First-principles data

Formula & Space group & Case & Method & Remark & Maximum local spin moment [μ_B] \\
\hline
Mn6SSe2Te3 & Pm & - & r2SCAN meta-GGA & not the ground state & 4.567 \\
MnSnO3 & R-3 & on the lattice of MgSnO3 & r2SCAN meta-GGA & - & 4.291 \\